DFT results

1. WZn2CuO6 (space group P1), neutral zinc vacancy (5-fold site), 30-atom simulation cell: r2SCAN calculated widest band gap in the vicinity of the Fermi level 1.163 eV, calculated E_gap (HOMO-LUMO) 0.485 eV
2. ilmenite-type MgGeO3 (space group R-3), Ti substituting for Ge, 1 in 8: HSE06 (remark: doubtful: it includes the strain energy of another functional's geometry) substitution energy E_sub -4.17 eV
3. Ni6Pd3FeMn2 (space group Amm2), neutral manganese vacancy (next to 7 Ni and 5 Pd), supercell size: 24 atoms, reference: pure elements: PBEsol ΔEf 1.87 eV
4. AlZnAu2La (space group I-4m2), (100)-oriented surface, 8.4 Å thick film: r2SCAN vacuum work function 3.69 eV
5. InBi2SbSTe5 (space group Pm): r2SCAN+D3(BJ) (remark: doubtful: the cell and its end members may not have kept one structure) mixing enthalpy with respect to P2/m Bi2Sb2STe5 and P2/m Bi2In2STe5 -10.80 meV atom⁻¹
6. Ag3PSe4 (space group P-43n), silicon-on-phosphorus substitution, 1 in every 4 substituted: HSE06 calculated widest band gap in the vicinity of the Fermi level 0.867 eV, calculated E_gap (HOMO-LUMO) 0.000 eV
7. tetragonal AlPt3 (space group P4/mbm): HSE12s density of states within about 0.4 eV of the Fermi energy 0.413 states/eV per atom
8. YH2Cl (space group P6/mmm): r2SCAN formation energy per atom -1.28 eV atom⁻¹
9. ordered Ta0.5Nb0.5P (space group Pc): HSE06 formation energy per atom -1.15 eV atom⁻¹
10. Cu8Fe (space group I4/mmm), (001)-oriented surface, 3.5 Å thick film: r2SCAN (remark: not the ground state) mean NN distance 2.465 Å, slab thickness between the outermost nuclei 1.970 Å, shortest interatomic contact 2.449 Å
11. SiTeS (space group C2): r2SCAN+D3(BJ) mass density 3.418 g/cm^3, mean NN distance 2.265 Å, average distance from S to its 2 nearest neighbors 2.147 Å, average distance from Te to its 2 nearest neighbors 2.501 Å
12. La2Sc4Ge3O2 (space group I4/mmm), (101) surface, 8.4 Å film: HSE06 vacuum work function 2.62 eV